Calculations on CuInBi in No. 186 with r2SCAN yield a lowest ω$_{opt}$(Γ) (< 0 if imaginary) of 32.88 1/cm.

Calculations on In$_2$AlP$_2$As in No. 156 (biaxially strained by -4.5% in the (0001) plane) with PBEsol yield a lowest ω$_{opt}$(Γ) (< 0 if imaginary) of 43.82 1/cm, a lattice thermal conductivity (κ$_{xx}$ + κ$_{yy}$ + κ$_{zz}$)/3 at 300 K of 23.57 W/m·K, a κ$_L$ perpendicular to c at 300 K of 24.17 W/m·K, a κ$_L$,c(300 K) of 22.36 W/m·K and an average κ$_L$ at 300 K (isotopically pure) of 23.62 W/m·K.

With r²SCAN+D3(BJ), we obtain for TiSnSe$_4$ in No. 164 a lowest ω$_{opt}$(Γ) (< 0 if imaginary) of 23.33 1/cm.

With CHGNet 0.3.0 (machine-learned potential), we obtain for La$_4$AlGa$_3$ in No. 8 (remark: doubtful: it relaxed to a cell whose proportions differ from the given one's by over 8%) a lowest ω$_{opt}$(Γ) (< 0 if imaginary) of 34.59 1/cm.